Computed values

CsGaSCl2 (space group Immm), (211) surface | r2SCAN | surface energy 0.1 J/m²
PtGe2S2(24-61) surface (space group No. 148) | r²SCAN+rVV10 | surface energy 1.0 J/m²
tantalum iridium boride TaIrB2 (space group No. 187), (10-11) face | PBEsol | surface energy 2.2 J/m²
Ba4Pt11In intermetallic (space group No. 160), (10-14) face | r2SCAN | surface energy 1.0 J/m²
HfZrAl5Si (space group Pmma), (100) surface | r2SCAN | surface energy 1.6 J/m²
lead titanium oxide PbTiO3 (space group No. 91), (210) face | r2SCAN | surface energy 0.9 J/m²
CdIn intermetallic (space group No. 88), (321) face | r2SCAN | surface energy 0.4 J/m²
titanium ruthenium oxide TiRu3O8 (space group No. 71), (010) face | r2SCAN | surface energy 1.0 J/m²
LaNdRhIrO6 (space group P21), (010) surface | r2SCAN (remark: may be polar) | surface energy 1.6 J/m²
Na4CdTl3 (space group P-4m2), (001) surface | r2SCAN | surface energy 0.5 J/m²
ScSe (space group P63/mmc), (10-12) surface | r2SCAN | surface energy 0.9 J/m²
scandium aluminum oxide ScAlO3 (space group No. 160), (10-11) face | r2SCAN (remark: may be polar) | surface energy 1.9 J/m²
titanium ruthenium silicide TiRuSi (space group No. 62), (112) face | r2SCAN | surface energy 2.2 J/m²
Nb3TaK4O8F8(001) surface (space group No. 13) | r2SCAN | surface energy 0.3 J/m²
BaLi2SiS4(100) surface (space group No. 121) | r2SCAN | surface energy 0.5 J/m²
barium nickel hafnium oxide Ba6NiHf5O18 (space group No. 166), (10-14) face, no spin | r²SCAN+rVV10 | surface energy 1.3 J/m²